amorphous Si59Ge24Al17 oxide was studied in r²SCAN+rVV10 (remark: a learned potential made the glass), where its Cahill-Pohl minimum thermal conductivity at 300 K equals 0.95 W/(m K), its Cahill-Pohl minimum thermal conductivity at high temperature equals 1.1 W/(m K), its longitudinal speed of sound equals 5.23 km/s and its transverse speed of sound equals 3.15 km/s.
non-crystalline Ta-Hf-Al-Zr-O (cation ratio Ta:Hf:Al:Zr = 40:28:16:16) was studied in r²SCAN+rVV10 (remark: a learned potential made the glass), where its Cahill-Pohl minimum thermal conductivity at 300 K equals 0.92 W/(m K), its Cahill-Pohl minimum thermal conductivity at high temperature equals 1.0 W/(m K), its longitudinal speed of sound equals 4.81 km/s and its transverse speed of sound equals 2.56 km/s.
amorphous In83Si17 oxide was studied in r²SCAN+rVV10 (remark: a learned potential made the glass), where its Cahill-Pohl minimum thermal conductivity at 300 K equals 0.89 W/(m K), its Cahill-Pohl minimum thermal conductivity at high temperature equals 0.99 W/(m K), its longitudinal speed of sound equals 4.97 km/s and its transverse speed of sound equals 2.45 km/s.
non-crystalline B0.6N0.4:H (35 at.% H, 1.960 g/cm3) was studied in r²SCAN+rVV10 (remark: a learned potential made the glass), where its Cahill-Pohl minimum thermal conductivity at 300 K equals 1.9 W/(m K), its Cahill-Pohl minimum thermal conductivity at high temperature equals 3.2 W/(m K), its longitudinal speed of sound equals 9.73 km/s and its transverse speed of sound equals 5.46 km/s.
Within r²SCAN+rVV10, non-crystalline Si2N2O (remark: a learned potential made the glass) is found to have a Cahill-Pohl minimum thermal conductivity at 300 K of 1.5 W/(m K), a Cahill-Pohl minimum thermal conductivity at high temperature of 2.1 W/(m K), a longitudinal speed of sound of 8.99 km/s and a transverse speed of sound of 5.19 km/s.
Within r²SCAN+rVV10, amorphous Y54Hf46 oxide (remark: a learned potential made the glass) is found to have a Cahill-Pohl minimum thermal conductivity at 300 K of 0.91 W/(m K), a Cahill-Pohl minimum thermal conductivity at high temperature of 1.0 W/(m K), a longitudinal speed of sound of 5.02 km/s and a transverse speed of sound of 2.64 km/s.
Within r²SCAN+rVV10, amorphous C93H7 at 2.408 g/cm³ (remark: a learned potential made the glass) is found to have a Cahill-Pohl minimum thermal conductivity at 300 K of 1.9 W/(m K), a Cahill-Pohl minimum thermal conductivity at high temperature of 3.9 W/(m K), a longitudinal speed of sound of 12.6 km/s and a transverse speed of sound of 7.24 km/s.
amorphous Ti38Ba31Nb31 oxide was studied in r²SCAN+rVV10 (remark: a learned potential made the glass), where its Cahill-Pohl minimum thermal conductivity at 300 K equals 0.75 W/(m K), its Cahill-Pohl minimum thermal conductivity at high temperature equals 0.81 W/(m K), its longitudinal speed of sound equals 4.39 km/s and its transverse speed of sound equals 2.24 km/s.